First-principles data

Q: What does ωB97M-V//ωB97X-D3(BJ) give for the gas-phase electron-impact dissociative ionization SnCl3(OSiH3) + e⁻ → SiH3O⁺ (rearranged) + SnCl3 + 2e⁻ (remark: not checked against measurements)?
A: The 0 K thermochemical threshold energy is 9.90 eV.

Q: What does CCSD(T)//ωB97X-D3(BJ) give for the gas-phase dissociative electron attachment e⁻ + ZnMe(NHMe) → Zn(NHMe)⁻ + CH3 (remark: not checked against measurements)?
A: The 0 K thermochemical threshold energy is 2.06 eV.

Task: estimate the r2SCAN-D4//ωB97X-D3(BJ) result for dissociative electron attachment to gas-phase CF3OCF=CF2 forming CF3OCCF2⁻ + F (parent molecule: perfluoro(methyl vinyl ether)) (remark: not checked against measurements).
Answer: 0 K thermochemical threshold energy 2.59 eV

Task: estimate the B2GP-PLYP-D3(BJ)//ωB97X-D3(BJ) result for the gas-phase dissociative electron attachment e⁻ + Ir(MeCp)(C2H4) → Ir(MeCp)⁻ + C2H4 (remark: not checked against measurements).
Answer: 0 K thermochemical threshold energy 2.14 eV

Q: What does PBE0-D3(BJ)//ωB97X-D3(BJ) give for the appearance of F⁺ from gaseous SiF(OH) under electron impact (co-products: Si(OH) + 2 e⁻) (remark: not checked against measurements)?
A: The 0 K thermochemical threshold energy is 23.74 eV.

Task: estimate the ωB97M-V//ωB97X-D3(BJ) result for the gas-phase dissociative ionization e⁻ + In(NHMe)3 → In(NHMe)2 + NHMe⁺ (rearranged) + 2 e⁻ (remark: not checked against measurements).
Answer: 0 K thermochemical threshold energy 8.64 eV

Q: What does B2GP-PLYP-D3(BJ)//ωB97X-D3(BJ) give for the reaction SO2Br(g) + e⁻ → SO2⁺(g) + Br(g) + 2e⁻ (remark: not checked against measurements)?
A: The 0 K thermochemical threshold energy is 12.21 eV.

Q: What does r2SCAN-D4//ωB97X-D3(BJ) give for the gas-phase dissociative electron attachment e⁻ + Te(tBu)2 → Te(tBu) + tBu⁻ (remark: not checked against measurements)?
A: The 0 K thermochemical threshold energy is 1.88 eV.